Task: estimate the r²SCAN + harmonic transition-state theory result for a Si dangling bond (backed by three Si) near the interface of HfSiO4 on Si(001) (0.6 Å into the Si from interface 1, the upper (001) face of Si against HfSiO4, total charge +1, reaction: Si-H + H in a bond of the channel → bare Si + H2) (remark: one path at one site in one model; the H2 is bound to the site; only H's modes are counted; no tunnelling; the same calculation in HSE06 missed its lab check).
Answer: kinetic isotope effect on the reverse rate, hydrogen over deuterium (at 125 °C) 2.3 and kinetic isotope effect on the reverse rate, hydrogen over deuterium (at 400 °C) 2.0

Q: What does rev-vdW-DF2//r²SCAN+rVV10 give for the etch step (*AsH)(*F)GaF2 → the surface without it + GaF3(g) (GaF3 leaving; once the site has reacted with 3 HF) on (110) face of GaAs with no preadsorbed species (1.35 nm² cell) (remark: not checked against measurements; it's only for a move to another site; the saddle may be that of another motion)?
A: The activation barrier is 0.54 eV, the reverse barrier (from the adsorbed products) is 0.52 eV and the overall barrier (largest rise from any state to a later one, desorption included) is 1.68 eV.

Task: estimate the CCSD(T)//ωB97X-D3(BJ) result for gas-phase electron-impact dissociative ionization of Mo(allyl)(CO)2 to Mo(CO)2 + allyl⁺ + 2 e⁻ (remark: not checked against measurements; some of this molecule's thresholds have a large triples correction; a ground state's spin is unsure).
Answer: thermochemical threshold energy at 0 K 11.18 eV

Task: estimate the HSE06+D3(BJ) result for an O dangling bond (backed by two Hf) with Cl in place of the O near the interface of amorphous HfO2 on monolayer MoS2 (1.2 Å into the amorphous HfO2 from interface 2) (remark: one site in one model).
Answer: net spin moment (charge state 0) 0.00 μB, length of the Cl atom's shortest bond, to Hf (charge state 0) 2.543 Å and intrinsic atomic orbital (IAO) charge of the Cl atom (charge state 0) -0.33 e

Task: estimate the RPBE on PBEsol geometries result for substitutional Mn on the Pt site at the 1/2⟨110⟩ 60° dislocation in cubic Pt (space group Fm-3m) (Burgers vector 1/2⟨110⟩, line along ⟨110⟩, glide plane (111), one defect per 8.3 Å of line) (remark: the same calculation in r2SCAN missed its lab check in other metals; only the best place tried, as it's hardly bound or is repelled).
Answer: binding energy to the dislocation (positive if they attract) 0.01 eV

Q: What does r²SCAN+rVV10 on rev-vdW-DF2 geometries give for an ordered monolayer of the carboxylic acid C7H6O2 (R-COOH → RCOO* + H*, R = phenyl, H* on a surface anion) on pristine m-ZrO<sub>2</sub>(001) (3.73 molecules per nm², 1 per cell) (remark: this kind of calculation missed its lab check; such changes were mostly too negative; the surface may rebuild to a lower form; includes a rearrangement of the surface)?
A: The change in work function on coating (the step in the vacuum level, with no band bending) is -2.01 eV.

Task: estimate the LAK on r²SCAN geometries result for Ge (Fd-3m) doped with 1.56 at.% substitutional V (6.8×10²⁰ cm⁻³) (periodic array of neutral dopants, at the undoped r2SCAN lattice, no spin-orbit coupling, conduction band edge taken at L) (remark: not checked against measurements).
Answer: number of free holes per dopant 1

Q: What does PBEsol ΔSCF on HSE06 geometries give for a Si atom (bonded to 1 O at 1.65 Å and 3 Si at 2.33 to 2.38 Å; bonded to the added O; 0.8 Å into the Si from the interface) at interstitial O (charge 0; 0.7 Å into the Si from the interface) in a stack of SiO<sub>2</sub>/Si(110) interface (remark: atoms' shifts narrowly missed their lab check; one small model of the interface; the frozen core made Si's shifts 12% too large in test molecules)?
A: The core-level Si 2p binding-energy shift (relative to the same atom without the defect) is 0.68 eV, the initial-state part of the Si 2p shift (relative to the same atom without the defect) is 0.41 eV and the final-state (screening) part of the Si 2p shift (relative to the same atom without the defect) is 0.27 eV.

Task: estimate the rev-vdW-DF2 result for NH<sub>2</sub>NH on CH<sub>2</sub>CHCH<sub>2</sub>-precovered Ir(211) (1.8 CH<sub>2</sub>CHCH<sub>2</sub>/nm²) (1.09 nm² cell).
Answer: shortest bond from adsorbate N to surface Ir 2.01 Å, N-H bond length within the adsorbate 1.03 Å and N-N bond length within the adsorbate 1.45 Å

Q: What does HSE06-D3(BJ)//r²SCAN+rVV10 with a ωB97M-V cluster correction give for the reaction O-H* + SiCl4 + NMe3 → O-SiCl3* + NMe3·HCl (first ligand exchange) on SiO<sub>2</sub>(101) (α-cristobalite, 4.9 single silanols/nm²) (1.63 nm² cell) (remark: r2SCAN+rVV10 missed its lab check on barriers; a lower path may exist)?
A: The activation barrier (from the adsorbed state) is 0.76 eV, the transition-state energy (relative to the separated reactants) is -0.64 eV, the reverse barrier (from the adsorbed products) is 2.07 eV and the overall barrier (largest rise from any state to a later one, desorption included) is 1.53 eV.

Task: estimate the optB88-vdW//rev-vdW-DF2 result for the reaction Ni(CH2CHCH2)(Cp)* → Ni(cyclo[CCHCHCHCH])(CH2CHCH2)* + H* on Al/Ni-terminated NiAl(110) precovered with 22.4 Ni per nm² (0.94 nm² cell) (remark: the same calculation in rev-vdW-DF2 missed its lab check on clean surfaces' barriers; the surface itself rearranges; the program warned about an electronic state; an adsorbate's ring lies on the surface, and has nearly left its metal; an adsorbed state may be short-lived; the barrier may be too high, as the path starts above the reactants' lowest state; only an estimate, as no saddle converged).
Answer: activation barrier from the adsorbed reactant 1.23 eV

Task: estimate the r²SCAN on HSE06 geometries result for Mn<sub>Ga</sub>–F<sub>i</sub> in GaN (charge +1, spin 1, about Cs symmetry, nucleus: Mn with 1 F at 1.85 Å and 4 N at 1.87 to 1.91 Å, part of the defect and with the most spin) (remark: not checked against measurements; may be spin-contaminated).
Answer: quadrupole coupling eQVzz/h of ⁵⁵Mn -58.6 MHz

Q: What does r²SCAN+rVV10 give for a Ga atom (in C4H10Ga; bonded to 2 C, and to 2 O of the surface) of reacted GaEt3 (split into C4H10Ga (on O) and C2H5CuO (with CuO from the slab, with no bond to the surface)) on clean (111)-oriented Cu<sub>2</sub>O surface (coverage 0.81 per nm²) (remark: another termination may be more stable; the surface is metastable, as it has a lower form; includes a rearrangement of the slab; other products may be lower)?
A: The bond length Ga-C is 1.98 Å, the bond length Ga-O (to the surface) is 1.98 Å and the height above the adsorbate-free surface's top heavy atom is 1.4 Å.

Task: estimate the r²SCAN+rVV10 result for WF6 adsorbed on fluorinated α-Al2O3(0001), with 5.1 terminal F and 5.1 bridging F per nm² (coverage 0.73 per nm², intact) (remark: not checked against measurements).
Answer: adsorption energy (negative if bound) -0.72 eV

Task: estimate the transition-state theory on PBEsol result for Co/Ta(110), single adatom at a close-packed step (remark: the same calculation in r2SCAN+rVV10 missed its lab check on barriers; functionals disagree on its spin; the prefactor is assumed, and may be tenfold off).
Answer: rate per path of descending the step by exchange (25 °C) 180 s⁻¹, rate per path of descending the step by exchange (100 °C) 19000 s⁻¹, rate per path of descending the step by exchange (250 °C) 3.9e+06 s⁻¹ and rate per path of descending the step by exchange (400 °C) 7.4e+07 s⁻¹

Task: estimate the PBEsol on r²SCAN geometries result for an extra Ga atom in amorphous SiO2 with one OH group to six Si (Fermi level at mid-gap) (remark: not checked against measurements; the glass is a bond-switching model).
Answer: most stable charge state 1 e